rhombohedral ScAlN2 [R-3m, #166], +1.6% biaxial strain in the (0001) plane; LDA; reciprocal of the direction-averaged inverse hole effective mass: 0.485 m0; total energy per atom referenced to zero strain: 8.658 meV/atom; average in-plane stress (tensile positive): 8.887 GPa
BeTe [F-43m], +1% uniaxial strain along [111]; PW91; reciprocal of the direction-averaged inverse hole effective mass: 0.288 m0; total energy per atom referenced to zero strain: 0.789 meV/atom; axial stress under uniaxial loading (tensile positive): 1.126 GPa
tetragonal Ag2AlGaTe4 [I-4, #82]; PBE+D3; reciprocal of the direction-averaged inverse hole effective mass: 0.194 m0; ΔH_mix relative to AgGaTe2 (I-42d) and AgAlTe2 (I-42d): 1.292 meV/atom
beta-sodium azide; r2SCAN; reciprocal of the direction-averaged inverse hole effective mass: 2.141 m0
cubic zinc(II) selenide, +2.25% biaxial strain in the (001) plane, other dimensions held; PBEsol; reciprocal of the direction-averaged inverse hole effective mass: 0.199 m0; total energy per atom referenced to zero strain: 8.037 meV/atom; average in-plane stress (tensile positive): 2.906 GPa [observed: unstrained ZnSe (zincblende, F-43m): hole mass 0.6 m_e (300 K)]
antifluorite Li2Se [Fm-3m], at 8 GPa; PBEsol; reciprocal of the direction-averaged inverse hole effective mass: 0.512 m0
anatase (titania), at 5 GPa; r2SCAN; reciprocal of the direction-averaged inverse hole effective mass: 1.421 m0 [observed: TiO2 (anatase, I41/amd) at ambient pressure: hole mass 0.8 m_e]
trigonal barium metaantimonate (BaSb2O6) [P-31m, #162]; PBEsol (remark: doubtful); reciprocal of the direction-averaged inverse hole effective mass: 2.441 m0